Computed values

Task: estimate the HSE03 result for La2Hf2O5Se2 (I4/mmm, #139) (+0.75% equibiaxial strain in (001)).
Answer: calculated smallest direct gap 2.672 eV

Q: What does vdW-DF-C09 give for LuAuO2 (R-3m, #166)?
A: The calculated smallest direct gap is 2.593 eV.

Task: estimate the r²SCAN+D3(BJ) result for AuCuBi2O2S2 (P-4m2).
Answer: calculated smallest direct gap 0.881 eV

Task: estimate the DD-RSH-CAM+SOC result for Al2B4SbPAs4 (Cm, #8).
Answer: calculated smallest direct gap 0.888 eV

Task: estimate the DFT-HSE06 result for Al2B2P3Sb (R3m, #160).
Answer: calculated smallest direct gap 1.461 eV

Task: estimate the DFT-HSE06 result for Pb3Zn5S6Te2 (P3m1, #156) (remark: doubtful: the gap is so narrow that the bands may be crossed or inverted).
Answer: calculated smallest direct gap 0.737 eV

Q: What does DFT-PBEsol give for Ga4AlBAs4Sb2 (Cm, #8)?
A: The calculated smallest direct gap is 0.378 eV.

Task: estimate the DFT-r2SCAN result for Sn2SeSO10 (C2, #5) (at 4.5 gigapascals).
Answer: calculated smallest direct gap 3.131 eV